Simulation summary

Calculations on the gas-phase protolysis Ir(CH2CHCHCH2)Cp + HI → Ir(CH2CHCHCH2)I + CpH with ωB97X-D3(BJ) yield a r_Ir–I (new bond in product 1) of 2.52 Å, a Mayer bond order between the newly bonded Ir and I atoms in the first product of 1.02, a Hirshfeld charge q(Ir) in the first product of 0.11 e, a length of the newly formed H–C bond in the second product of 1.11 Å and a Mayer bond index for the H-C bond formed in the second product of 0.92.